CaGa2GeTe (P63mc) / DFT (PBE) / lattice constant a: 4.239 angstrom / c: 17.42 angstrom
PbBi, (001)-cut slab, approx. thickness 13 Å, Cd instead of the outermost Pb / DFT (PBEsol) / vacuum work function: 4.29 eV
TaSe$_2$ (No. 194), P$_{Se}$, sublattice concentration 1/16 / DFT (LDA) / electronic density of states near the Fermi level (within about 0.4 eV): 0.660 states/eV per atom
GaAlP2 (P3m1), neutral P vacancy (next to 3 Al and 1 Ga), 36-atom cell / DFT (PBE) (remark: doubtful) / total spin magnetic moment of the cell: 0.248 μ_B / maximum atom-resolved spin moment: 0.047 μ_B
t-LaNbO$_4$(001) surface, 8.8 Å thin film / DFT (LDA) (remark: doubtful: it includes the strain energy of another functional's geometry) / specific surface energy: 0.91 J m⁻²
SiC (P3m1), B substituting for C (site 3 of 5), 5% B / PBEsol+D3 / calculated largest E$_g$ near the Fermi energy: 1.218 eV / calculated energy gap between occupied and unoccupied states: 0.000 eV [experiment: undoped SiC (2H, P63mc): band gap = 3.3 eV (298 K, indirect, approximate)]
CaMgH$_4$(100) surface (No. 11), 11.5 Å thin film / SCAN (remark: doubtful: it includes the strain energy of another functional's geometry) / specific surface energy: 0.83 J m⁻²
Sn2Si3Ge3C2 (P3m1) / DFT (PBE) (remark: doubtful: the cell and its end members may not have kept one structure) / Sn$_2$Si$_3$C$_5$–Sn$_2$Si$_3$Ge$_5$ mixing energy (P3m1 endmembers as reference): 267.4 meV atom⁻¹
Cd$_9$Zn$_2$HgS$_{12}$ (No. 8) / PBE0@PBE / calculated E$_g$: 2.80 eV
CoNiC2O6 (R-3), substitutional aluminum on the nickel site (Al_Ni), 1 in 4 / DFT (PBE) / maximum atom-resolved spin moment: 2.423 μ_B
CrTaO$_4$ (No. 65) / DFT (PBEsol) / lowest optical phonon frequency at Γ (imaginary shown as negative): 90.23 1/cm
In2Sb4Se6Te3, sheet / HSE06@PBE / electron affinity: 5.02 eV
MnBi$_2$Se$_2$Te$_2$ (No. 160), nanosheet, 1 ML / rev-vdW-DF2 (remark: doubtful) / electron affinity: 4.14 eV
BaCd2P2 (P-3m1), (10-11) surface, 3.4 Å film / DFT (r2SCAN) / specific surface energy: 0.51 J m⁻²
BaSrCuO$_3$ (No. 59) / DFT (PBE) / electronic density of states near the Fermi level (within about 0.4 eV): 0.129 states/eV per atom / spin polarisation in the vicinity of the Fermi level: 9.31 %
PdNi(11-20) surface (No. 166), 6.6 Å thin film / DFT (LDA) / vacuum work function: 4.66 eV
BiSbTe$_3$ (No. 12), nanosheet, 2 layers thick / PBE+D3(BJ) / ionisation energy: 4.79 eV
rock-salt BaSe(001) surface, 16.7 Å thin film / PBE+D3 (remark: doubtful: it includes the strain energy of another functional's geometry) / specific surface energy: 0.40 J m⁻²
ordered W$_{0.5}$Mo$_{0.5}$S$_{1.5}$Se$_{0.5}$ (No. 156) / PBE+D3(BJ) / calculated largest E$_g$ near the Fermi energy: 0.700 eV / calculated energy gap between occupied and unoccupied states: 0.700 eV
CoAl$_7$(110) surface (No. 10), 12.1 Å thin film / DFT (PBEsol) (remark: doubtful) / electronic density of states near the Fermi level (within about 0.2 eV): 0.495 states/eV per atom
Li4ZrPbO6 (C2) / DFT (PBE) / cell volume per atom: 10.7 Å^3/atom
TeSe (No. 5) / DFT (LDA) / θ$_D$ from elastic constants: 213.3 K
galaxite (MnAl$_2$O$_4$), V$_{Al}^{0}$, 28-atom supercell, referenced to the pure elements / DFT (r2SCAN) (remark: doubtful) / formation energy: 8.25 eV
Sn$_2$NBr (No. 31), nanosheet, 2 layers thick / PBE+D3(BJ) / ionisation energy: 5.29 eV
ordered Mg$_{0.5}$Cd$_{0.5}$S$_{0.5}$Te$_{0.5}$ (No. 160) / DFT (PBEsol) / lattice constant a: 4.308 angstrom / c: 21.16 angstrom / calculated density: 4.341 g/cc / mean nearest-neighbor separation: 2.545 angstrom / shortest nearest-neighbor distance: 2.432 angstrom
MoNi, (001)-cut slab, ~11 Å thick ({001} of the parent tetragonal lattice), outermost Mo replaced by Mn / DFT (PBE) / electronic density of states near the Fermi level (within about 0.2 eV): 1.171 states/eV per atom / spin polarisation in the vicinity of the Fermi level: -12.43 % / maximum atom-resolved spin moment: 3.834 μ_B
NbTaC2 (P4/mmm), Pb substituting for Ta, 1 in 8 / PET-OMat-S (machine-learned potential) / substitutional energy: 7.69 eV
tetragonal BaFe2As2 (I4/mmm), (100) surface, 3.9 Å film / DFT (PBEsol) (remark: doubtful) / electron affinity: 4.12 eV
InGe$_2$NbO$_8$ (No. 119) / DFT (PBEsol) / cell volume per atom: 11.4 Å^3/atom
ordered Cd$_{0.5}$Hg$_{0.5}$S(11-20) surface (No. 156), 4.2 Å thin film / HSE06@PBE / electron affinity: 3.85 eV
NdOI (No. 129), nanosheet, 1 ML / LDA (VWN) / net magnetic moment μ: 1.00 Bohr magnetons per atom
Li$_2$NbBiO$_6$(11-20) surface (No. 148), 10.4 Å thin film / BLYP / calculated E$_g$: 0.88 eV